Simulation summary

a-SiO₂ with a surface OH coverage of 4.1 per nm², reaction O-[C5H13O2Si]* + Ru(EtCp)(dmpd) → O-Ru(EtCp)* + [C5H13O2Si]dmpd (Ru(EtCp)(dmpd) = (2,4-dimethylpentadienyl)(ethylcyclopentadienyl)ruthenium) at a full inhibitor layer of trimethoxy(propyl)silane (bound by Si(nPr)(OMe)3 + H* → SiC5H13O2* + CH4O; 2.8 per nm²), simulation cell cross-section 1.45 nm²
functional: HSE06-D3(BJ)//r2SCAN+rVV10
remark: not checked against measurements; a structure isn't fully relaxed; from a constrained structure, not a true saddle; one patch of a glass that a learned potential made; the slab has a lower form
saddle-point energy relative to the isolated reactants: 5.19 eV
activation barrier relative to the adsorbed state: 5.86 eV